First-principles data

At the HSE06 on r²SCAN geometries level, an O atom (bonded to 2 In and 2 Zn; 3.85 Å from the defect) at an O vacancy (charge +2; the missing O was bonded to 3 In and 1 Zn; nearest metals In at 2.0 Å, Zn at 2.3 Å, In at 2.4 Å, In at 2.7 Å and In at 3.5 Å) in amorphous In-Zn-O with In:Zn = 1:3 (remark: such values missed their lab check; a learned potential made the glass; includes a lasting rearrangement of the glass) shows an oxygen-17 quadrupolar coupling C_Q of 1.75 MHz.
At the r²SCAN+rVV10 level, the reaction Si-C + CH3OH → Si-OCH3 + H-C of one molecule with one Si-C bond in Si$_{42}$C$_{10}$O$_{64}$ model of amorphous silicon oxycarbide containing 9 at.% carbon and no hydrogen (r(Si–C) = 1.97 Å, one bond chosen for a low product energy, attacked SiO_3C_1, leaving CSi_4, angles to the bond 100°, 110°, 111°) (remark: not checked against measurements; the glass is a bond-switching model; other bonds change too) shows an energy of the unreacted molecule adjacent to the bond vs. the isolated molecule and guest-free glass of -0.62 eV.
At the r²SCAN+rVV10 level, the etch step (*O)SiF3 + SF4(g) → *OSF3 + SiF4(g) (SF4 breaking the last Si-O back bond; once the site has reacted with 1 HF) on α-quartz SiO$_{2}$(0001) surface with 9.7 geminal OH groups per nm² (supercell cross-section 1.44 nm²) (remark: not checked against measurements; a better way to the gas may need less) shows a desorption energy E$_{des}$ of the volatile product of 0.19 eV.
According to optB88-vdW//rev-vdW-DF2, the reaction AlH(CH3)2* → AlH(CH3)* + CH3* on Al/Ni-terminated NiAl(110) precovered with 7.5 Cl per nm² (0.94 nm² cell) (remark: the same calculation in rev-vdW-DF2 missed its lab check on clean surfaces' barriers) has a reverse E$_{a}$ relative to isolated adsorbed products of 0.77 eV, a transition-state energy referenced to the vapour-phase reactant of -1.27 eV and a ΔE$_{TS}$ relative to the clean surface (gas-phase reference for both) of 0.02 eV.
According to HSE06 on r²SCAN geometries, an O atom (bonded to 4 In at 2.09 to 2.42 Å) in amorphous In-Zn-O with In:Zn = 5:1 (sample 4, generated by quenching, no defect introduced) (remark: such values missed their lab check; a learned potential made the glass; the sign means little, as η is near 1) has an oxygen-17 quadrupolar coupling C_Q of -2.94 MHz.
At the CCSD(T)//ωB97X-D3(BJ) level, the gas-phase dissociative electron attachment e⁻ + Ta(NH2)5 → Ta(NH2)4 + NH2⁻ (remark: not checked against measurements) shows a thermodynamic threshold energy at 0 K of 2.92 eV.
At the r2SCAN level, an H atom (of a hydroxyl; nearest O at 0.972 and 2.05 Å; its O has In at 2.19 Å (which has 5 O), In at 2.21 Å (6 O)) at interstitial H (charge +1; as a hydroxyl; nearest metals In at 2.4 Å, In at 2.6 Å, Ga at 2.8 Å, In at 2.8 Å and In at 3.0 Å) in amorphous In-Ga oxide (In:Ga = 3:1) (remark: such values missed their lab check, which had only other elements; a learned potential made the glass; includes a lasting rearrangement of the glass) shows a ²H quadrupolar coupling constant (C_Q) of 0.277 MHz and an electric-field-gradient (EFG) asymmetry η of 0.04.
At the HSE06 level, F$_{i}$ in stibnite antimony sulfide (remark: a lower state may be missing; this method missed its lab check) shows a (+/−) defect level above the top of the valence band of 0.66 eV and a (+/−) defect level below the bottom of the conduction band of 1.17 eV.
At the transition-state theory on RPBE//r²SCAN+rVV10 level, the etch step *GaF + *NH + HCl(g) → *GaF-Cl + *NH-H (HCl splitting its H-Cl bond over GaF and NH) on GaN(10$\bar{1}$0) with all outermost Ga and N atoms singly capped by F and H respectively (supercell cross-section 0.99 nm²) (remark: not checked against measurements) shows a log base 10 of the number of barrier crossings per second per open site from the gas at 25 °C and 1 Torr of -33.8, a log base 10 of the number of barrier crossings per second per open site from the gas at 250 °C and 1 Torr of -18.3 and a log base 10 of the number of barrier crossings per second per open site from the gas at 600 °C and 1 Torr of -10.0.
At the HSE06 level, Mo$_{Al}$ in rhombohedral perovskite LAO shows a most positive thermodynamically stable charge state of 3 e and a lower limit of the stable charge states of -1 e.
At the DD-PBE0 on HSE06 geometries level, a Mg$_{Hf}$-F$_{O}$ pair in hafnia (HfO$_{2}$) (space group Pca2$_{1}$) (charge 0, spin 1/2, on the O site with 3 Hf at a mean 2.10 Å, about C1 symmetry, nucleus: O with 3 Hf at 2.05 to 2.14 Å, 2.76 Å from the atom with the most spin) (remark: this charge is never the stable one; the electron may be partly the host's own) shows a ¹⁷O isotropic hyperfine coupling constant of -5.29 MHz, a ¹⁷O dipolar hyperfine coupling T (A∥ = a$_{iso}$ + 2T) of -4.40 MHz, a ¹⁷O quadrupole coupling constant of 2.30 MHz and a net spin within the atom's Voronoi cell of 0.023 electrons.
According to r²SCAN-D4/SMD//B3LYP-D4, the aqueous oxidation of the Si-Si bond of SiH(OH)-SiH2 in the ring SiH(OH)(SiH2)5 (a cluster model of amorphous silicon) by H2O2 (microsolvated by 3 additional H2O, c(etchant) = 1 mol/L, oxidation in multiple steps) (remark: this method missed its lab check) has a G$_{rel}$ of the reactant complex (RC) at 25 °C, with the infinitely separated reactants set to zero of 13.7 kJ/mol, a free energy of activation from the separated reactants to the first transition state at 25 °C (Si–O bond formation with 3 hydrogen transfers) of 69.8 kJ/mol, a ΔG(separated reactants → intermediate adduct) at 25 °C of 57.2 kJ/mol, a Gibbs free energy of TS2 (Si–O bond formation, Si–Si and O–O bond cleavage, 2 H transfers) relative to the separated reactants at 25 °C of 53.3 kJ/mol and a ΔG(separated reactants → product complex) at 25 °C of -492.5 kJ/mol.
At the RPBE level, diffusion of the interstitial F in bulk fluorite NiSi2 (remark: not checked against measurements) shows a migration barrier E$_{m}$ of 0.91 eV.
At the HSE06 level, O-vacancy defect near the interface between HfO$_{2}$ and Ge(001) (0.2 Å into the amorphous HfO2 from interface 2, the lower (001) face of Ge against HfO2, at a site bonded to 2 Ge + 1 Hf) (remark: one site in one model; one charge is only metastable; this method missed its lab check) shows a -1/-2 trap level above the germanium valence band edge of 0.80 eV, an E$_{C}$ − E$_{t}$ (-1/-2, Ge) of -0.14 eV, a thermodynamic transition level ε(-1/-2) relative to the valence band maximum of amorphous HfO$_{2}$ of 2.59 eV and a thermodynamic transition level (-1/-2), energy below the conduction band minimum of amorphous HfO$_{2}$ of 2.97 eV.
According to PBEsol ΔSCF on r²SCAN+rVV10 geometries, an N atom (in C9H17N2Zr; bonded to 2 C and Zr; one of 2 alike) of the adsorbed product of the step Si-H* + ZrCp(NMe2)3 → Si-Zr(C5H5)(NMe2)2* + HNMe2 on Si$_{0.5}$Ge$_{0.5}$(100)-(2×1):H with one H per dimer atom (adsorbed at a surface density of 0.82 × 10¹⁴ per cm²) (remark: not checked against measurements; one random arrangement of the alloy; the product may have lower forms) has a N 1s CLS relative to gas-phase ZrCp(NMe2)3 reference (N bonded to 2 C and Zr, mean over 3 atoms) of -0.15 eV.
According to BEEF-vdW on rev-vdW-DF2 geometries, an ordered monolayer of the carboxylic acid C12H22O2 (R-COOH → RCOO* + ½ H2, R = undec-10-enyl) on uncoated TiN(100) substrate (packing density 4.48 molecules/nm², 2 per supercell) (remark: this kind of calculation missed its lab check; such changes were mostly too negative) has a coating-induced work function change of 0.58 eV.
At the harmonic transition-state theory on RPBE//rev-vdW-DF2 level, the dissociation of adsorbed Ir(CH$_{2}$CHCH$_{2}$)(CO)$_{3}$ into adsorbed Ir(CH$_{2}$CCH$_{2}$)(CO)$_{3}$ and H on O-precovered Ir(211) (7.7 O atoms per nm²) (cell cross-section 1.82 nm^2) (remark: the barrier may be too high, as the path starts above the reactants' lowest state; may be too fast, as any rise to the separated fragments isn't counted) shows a log10 of the reactive sticking coefficient at 300 °C, neglecting site blocking by the layer of -21.0.
According to r²SCAN+rVV10, the etch step (*Ge)GeCl3 + Br(g) → *Ge• + GeBrCl3(g) (Br• breaking the last Ge-Ge back bond; once the site has reacted with 2 Cl2) on Ge(100)-(2×1), with one Cl on each dimer atom (1.28 nm² cell) (remark: this method missed its lab check on barriers; includes the strain of a crowded layer; semilocal DFT tends to lower or remove radicals' barriers) has an intrinsic barrier from the adsorbed state of 0.45 eV and an activation energy of the reverse reaction, measured from the adsorbed products of 3.19 eV.
At the HSE06//r²SCAN+rVV10 level, the removal of one surface atom as H2O(g) on hydroxylated α-Al2O3(1-102), with 4.1 terminal OH and 4.1 bridging OH per nm², after adsorbing 4.9 HCl per nm² (1.22 nm^2 surface supercell) (remark: not checked against measurements; an upper bound; the starting surface has a lower form) shows an energy of removal at the most favourable site found, using surface ligands where any are needed of 0.90 eV.
According to rev-vdW-DF2 on r²SCAN+rVV10 geometries, one CO2 molecule in glassy GeSe$_{2}$ (at the bottleneck in one periodic cell, closest contact 2.99 Å between C of the gas and Se of the glass, opening centred 1.75 Å from the nearest atom of the undisturbed structure) (remark: not checked against measurements; a learned potential made the glass; counted from a lower form of the glass) has an energy barrier for permeation from the gas phase to the highest saddle point on the most favourable path through the glass of 0.90 eV and a migration barrier from the lowest-energy site to the highest saddle point on the most favorable path through the glass of 1.28 eV.
According to r2SCAN, Fe$_{Si}$ in cobalt disilicide (CoSi$_{2}$) (space group Fm$\bar{3}$m) (remark: not checked against measurements) has a dissolution energy of Fe with elemental bulk Fe and Si as reference states of 1.01 eV.
At the rev-vdW-DF2 level, the band of the Mo-O stretch of O bonded to Mo (one mode per cell) at the reacting site after the step MoO2Cl2 → MoO2Cl* + Cl* on clean (101) surface of anatase TiO$_{2}$ (supercell cross-section 1.2 nm²) (remark: the product may have lower forms) shows a mean bond distance of the stretching bonds of 1.680 angstrom.
According to r²SCAN+rVV10, the band of the rock of CH3 bonded to Si (mixed with the antisymmetric Si-C stretch of CH3 bonded to Si; the 2nd highest in wavenumber of 3 such; 2 modes per cell) at the reacting site after the step SiMe3(NMe2) → SiMe3* + NMe2* on adsorbate-free GaAs(110) (supercell cross-section 1.4 nm²) (remark: the product may have lower forms) has a minimum harmonic wavenumber among the band's modes of 750 cm^-1 and a highest harmonic normal-mode frequency within the band of 756 cm^-1.
At the LAK on r²SCAN geometries level, a Zn atom (bonded to 4 O; 3.98 Å from the defect) at an O vacancy holding one H (charge +1; as H on metal; the missing O was bonded to 2 In and 1 Ga; nearest metals In at 2.0 Å, Ga at 2.0 Å, In at 2.1 Å, Ga at 3.2 Å and Zn at 3.6 Å) in amorphous phase of In-Ga-Zn-O with 2:1:2 cation stoichiometry (remark: such values missed their lab check; a learned potential made the glass; includes a lasting rearrangement of the glass) shows a nuclear quadrupole coupling constant C_Q of ⁶⁷Zn of 28.8 MHz.